Computed values

## Pt migration along the Ti-terminated Rh(111)/TiN(111) coincidence interface, surface cell ratio 16:13, misorientation 13.9°, ε1 = -0.4% and ε2 = -0.4% in TiN
DFT-PBEsol results
remark: the same calculation in r2SCAN missed its lab check; an idealized interface; metastable, as the host can rebuild around the defect
E<sub>m</sub>(Pt_Rh–V_Rh) along [-101]: 2.10 eV
E<sub>m</sub>(Pt_Rh–V_Rh) along [1-21]: 2.10 eV